First-principles data

crystal  symmetry  system  functional  remark  weakest principal silicon-29 hyperfine coupling [MHz]  middle principal silicon-29 HFC value by magnitude [MHz]  largest-magnitude principal value of the ²⁹Si hyperfine tensor [MHz]
diamond cubic Si  Fd-3m  Ge on Si's site next to Te on Si's site, charge +1, spin 1/2, about C3v symmetry, nucleus: Si with 4 Si at 2.35 to 2.36 Å, 10.06 Å from the atom with the most spin, mean of 3 alike  HSE06  probably depends on the cell's size; sensitive to the k-mesh; the isotropic part lacks core polarization  -16.1  -16.2  -17.0